Computed values

HSE06 predicts that Y_Al–Y_Al in alpha-alumina (most stable geometry for each charge state) (remark: not checked against measurements) has a lowest principal value of the elastic dipole (positive if it expands the crystal) (charge 0) of 26.4 eV, a middle principal value of the elastic dipole (positive if it expands the crystal) (charge 0) of 48.1 eV and a highest principal value of the elastic dipole (positive if it expands the crystal) (charge 0) of 50.1 eV.

r2SCAN+rVV10 gives the reaction Si-CH3 + CH3OH → Si-OCH3 + CH4 of one molecule with one Si-CH3 bond in low-k organosilicate glass (SiCOH) with a 1:3 CH3:Si ratio (Si30C10O55H30 supercell) (at one 1.83 Å bond picked as typical, with the attacked Si bonded to O at 1.61, O at 1.63, O at 1.65 and C at 1.83 Å, and the leaving C to 3 H and 1 Si at angles of 110°, 111° and 112° to the bond, at the transition state) (remark: the glass is a bond-switching model) a Bader charge of the attacked Si of 3.20 e, a Bader charge of the leaving C of -0.62 e, a Bader charge of the molecule's O of -1.29 e and a Bader charge of the transferred H of 0.41 e.

PBEsol ΔSCF on r2SCAN+rVV10 geometries gives an I atom (bonded to 2 Hf of the surface) of reacted TiI4 (split into I3Ti (on Hf and O) and I (on Hf)) on bare m-HfO2(-111) surface (surface coverage 0.76 nm⁻²) (remark: its lab check passed, but had no case like this; other products may be lower) a core-level I 3d5/2 binding energy (from the vacuum level of the adsorbate-free surface, calibrated to one measured line) of 624.13 eV.

HISS + one-dimensional multiphonon theory with HSE06 coupling gives Fe_Ti in rutile (titanium dioxide) (N↑ − N↓ equivalent to 4 μB at q = 0 and 5 μB at q = -1) (remark: a lower electronic state was found; depends on the cell's size; the host also self-traps holes; other routes probably dominate; such values missed their lab check badly, and real capture can be far faster) a direct multiphonon capture cross-section at 300 K (hole capture at charge -1) of 9.7e-18 cm².